DFT results

Calculations on Rh₂NpGe₂ in I4/mmm, no. 139 ((110)-plane biaxial strain: +1.5%) with CHGNet 0.3.0 (machine-learned potential) yield an energy relative to the unstrained cell of 3.387 meV/atom and a mean in-plane stress, positive in tension of 1.891 GPa. With PET-OMat-S (machine-learned potential), we obtain for D019 Fe3Ge in P63/mmc (+1.2% uniaxial strain along [0001]) an energy relative to the unstrained cell of 1.160 meV/atom and a uniaxial stress, positive in tension of 2.535 GPa. With MS-PBEl, we obtain for MgBa₂S₂Br₂ in I4/mmm, no. 139 ((001) biaxial strain, ε∥ = +3.6%, ε⊥ = 0) an energy relative to the unstrained cell of 19.79 meV/atom and a mean in-plane stress, positive in tension of 2.750 GPa. Calculations on Ag₂BaSiSe₂Te₂ in Fmm2, no. 42 (under uniaxial strain of +3% in the [001] direction) with r²SCAN yield an energy relative to the unstrained cell of 1.745 meV/atom and a uniaxial stress, positive in tension of 0.640 GPa.